We ran LC-ωPBE-D3(BJ)/SMD//B3LYP-D4 on the aqueous cleavage of the Si-O bond of Si(CH3)2(CH2OC(O)(C(CH3)(=CH2)))-OCH2CH3 by acid hydrolysis with H3O⁺ (3 further explicit waters, etchant at 1 mol/L, associative path) (remark: this method missed its lab check; the change with temperature is unreliable) and found that its log10 of the reaction rate per bond in 1/s from the Eyring equation at 80 °C with 1 M etchant is 0.9 and its log10 of the reaction rate per bond in 1/s from the Eyring equation at 160 °C with 1 M etchant is 1.2.